DFT results

Calculations on Ti_Si in zircon (ZrSiO4) with DFT (r2SCAN) (remark: this charge state isn't settled) yield a QTAIM charge of the Ti atom with the defect in the +2 charge state of 2.21 e, a QTAIM charge of the Ti atom with the defect in the 0 charge state of 2.23 e and a QTAIM charge of the Ti atom with the defect in the -1 charge state of 2.00 e.